Simulation summary

At the scalar-relativistic MP2 level, an isolated pair of neutral O and Se atoms (lowest electronic state found, head-on collision, by centre-of-mass energy) (remark: not checked against measurements) shows a minimum interatomic separation R_min in a collision at 1 eV of 1.281 angstrom, a minimum interatomic separation R_min in a collision at 3 eV of 1.243 angstrom, a minimum interatomic separation R_min in a collision at 10 eV of 1.153 angstrom, a minimum interatomic separation R_min in a collision at 30 eV of 1.018 angstrom, a minimum interatomic separation R_min in a collision at 100 eV of 0.824 angstrom and a minimum interatomic separation R_min in a collision at 300 eV of 0.613 angstrom.
At the scalar-relativistic Hartree-Fock level, an isolated neutral Si–Ba atom pair (lowest state identified, atoms colliding head-on, vs. initial relative kinetic energy) (remark: not checked against measurements) shows a minimum interatomic separation R_min in a collision at 1 eV of 2.320 angstrom, a minimum interatomic separation R_min in a collision at 3 eV of 2.106 angstrom, a minimum interatomic separation R_min in a collision at 10 eV of 1.752 angstrom, a minimum interatomic separation R_min in a collision at 30 eV of 1.459 angstrom, a minimum interatomic separation R_min in a collision at 100 eV of 1.132 angstrom and a minimum interatomic separation R_min in a collision at 300 eV of 0.822 angstrom.